Computed values

At the HSE06 level, Nb_V in Ba₂VS₄ in P2₁/m, No. 11 (1 in 4) shows a density of states within about 0.4 eV of the Fermi energy of 0.002 states/eV per atom, a total spin moment per cell of 4 Bohr magnetons and a largest on-site spin moment of 1.712 Bohr magnetons.

At the r²SCAN-L level, Ta₂Ti₃WRu₆ in Immm, No. 71 shows a density of states within about 0.4 eV of the Fermi energy of 0.695 states/eV per atom.